Simulation summary

Task: estimate the ωB97M-V/SMD//B3LYP-D4 with 12 explicit outer waters result for the aqueous-phase deprotonation step [CrF3(H2O)3] → [CrF3(OH)(H2O)2]⁻ + H⁺ (remark: this method missed its lab check; the method's mean absolute error on like measurements is 1.6 log units).
Answer: −log K_a at 25 °C 6.0 and Δ_rG° at 25 °C 34.1 kJ mol⁻¹

Q: What does DLPNO-CCSD(T)/CBS//B3LYP-D4 plus ωB97M-V/SMD solvation with no outer waters and a literature proton hydration energy give for the solution equilibrium C2H5NO2 ⇄ C2H4NO2⁻ + H⁺ (solvent: water) (ligand, in any protonation state: glycinate) (remark: the same calculation in ωB97M-V/SMD missed its lab check; the method's mean absolute error on like measurements is 3.2 log units)?
A: The −log K_a at 25 °C is 11.5.

Q: What does LC-ωPBE-D3(BJ)/SMD//B3LYP-D4 with no outer waters and a literature proton hydration energy give for the ionization of the monoanion [Ge(H3SiO4)(OH)4]⁻ to the dianion [Ge(H2SiO4)(OH)4]²⁻ and H⁺ in aqueous media (ligand, in any protonation state: silicate) (remark: the same calculation in ωB97M-V/SMD missed its lab check; the method's mean absolute error on like measurements is 4.1 log units)?
A: The −log K_a at 25 °C is 18.2.

Q: What does PBE0-D3(BJ)/SMD//B3LYP-D4 with 12 explicit outer waters give for the aqueous equilibrium [CrO2(O2)(OH)]⁻ ⇌ [CrO3(O2)]²⁻ + H⁺ (ligand, in any protonation state: peroxide) (remark: the same calculation in ωB97M-V/SMD missed its lab check; the method's mean absolute error on like measurements is 2.2 log units)?
A: The −log K_a at 25 °C is 8.9.

Q: What does r²SCAN-D4/SMD//B3LYP-D4 with 12 explicit outer waters give for the aqueous-phase deprotonation step [Hf(C6H5O7)(OH)(H2O)3] → [Hf(C6H5O7)(OH)2(H2O)2]⁻ + H⁺ (ligand, in any protonation state: citrate) (remark: the same calculation in ωB97M-V/SMD missed its lab check; the method's mean absolute error on like measurements is 2.6 log units)?
A: The −log K_a at 25 °C is 5.6.

Q: What does ωB97M-V/C-PCM//B3LYP-D4 with no outer waters and a literature proton hydration energy give for the reaction [Y(HO2)2(H2O)5]⁺ ⇌ [Y(HO2)2(OH)(H2O)3] + H2O + H⁺ in aqueous solution (ligand, in any protonation state: peroxide) (remark: the same calculation in ωB97M-V/SMD missed its lab check)?
A: The −log K_a at 25 °C is 8.6.

Task: estimate the r²SCAN-D4/SMD//B3LYP-D4 with no outer waters and a literature proton hydration energy result for [Cd(C2H3N3)(H2O)5]²⁺(aq) ⇌ [Cd(C2H2N3)(H2O)5]⁺(aq) + H⁺(aq) (ligand, in any protonation state: 1,2,4-triazole) (remark: the same calculation in ωB97M-V/SMD missed its lab check; the method's mean absolute error on like measurements is 4.0 log units).
Answer: −log K_a at 25 °C 6.6

Task: estimate the ωB97M-V/SMD//B3LYP-D4 with no outer waters and a literature proton hydration energy result for the aqueous equilibrium H2CO3 ⇌ HCO3⁻ + H⁺ (ligand, in any protonation state: carbonate) (remark: this method missed its lab check; the method's mean absolute error on like measurements is 3.0 log units).
Answer: −log K_a at 25 °C 1.9 and Δ_rG° at 25 °C 10.8 kJ mol⁻¹